DFT results

pyrochlore silver tantalate was studied in DFT-r2SCAN, where its mean electron effective mass equals 0.45 electron masses.

Within DFT-r2SCAN, orthorhombic LiZnF3 (Pnma) is found to have a mean electron effective mass of 0.55 electron masses.

Within DFT-PBE, LiNbO3-type lithium tantalate (+1.5% uniaxial strain along [11-20]) is found to have a mean electron effective mass of 0.93 electron masses.

tetragonal Al4P3As (P-4m2) (+0.75% biaxial strain in the (001) plane) was studied in DFT-PBE (remark: doubtful), where its mean electron effective mass equals 0.31 electron masses.

cubic indium fluoride (InF3) (Pm-3m) (on the lattice of ScF3) was studied in BLYP, where its mean electron effective mass equals 0.42 electron masses.

beta-tetraphosphorus pentasulfide was studied in rev-vdW-DF2 (remark: doubtful), where its mean electron effective mass equals 0.80 electron masses.

Within rSCAN, InAsO4 (Cmcm) is found to have a mean electron effective mass of 0.31 electron masses.

monoclinic W4S3Se5 (Cm) (-0.75% biaxial strain in the (100) plane) was studied in PBE+D3(BJ) (remark: doubtful), where its mean electron effective mass equals 0.46 electron masses.

Al2Hf2O7 (C2/m) was studied in DFT-r2SCAN, where its mean electron effective mass equals 0.60 electron masses.

InGa2Al2P5 (R3m) (-3% biaxial strain in the (11-20) plane) was studied in DFT-PBE, where its mean electron effective mass equals 0.38 electron masses.

KFeSe2 (C2/c) (+1.5% biaxial strain in the (001) plane, other dimensions held) was studied in DFT-PBEsol (remark: doubtful), where its mean electron effective mass equals 2.26 electron masses.

Within DFT-PBE, monoclinic BaSrIn2O5 (Cc) is found to have a mean electron effective mass of 0.27 electron masses.

Within PBE+rVV10L, an atomically thin sheet of WMoTe4 (+2.4% biaxial strain in its plane) is found to have a mean electron effective mass of 0.36 electron masses.

Within PBE+D3, monoclinic Al4B3P7 (Cm) (-0.5% biaxial strain in the (001) plane) (remark: doubtful) is found to have a mean electron effective mass of 0.41 electron masses.

Within DFT-PBEsol, rhombohedral Al2AsSb (R3m) is found to have a mean electron effective mass of 0.10 electron masses.

Within DFT-PBE, monoclinic Ga3AlO6 (Cm) (+1.6% uniaxial strain along [010]) is found to have a mean electron effective mass of 0.26 electron masses.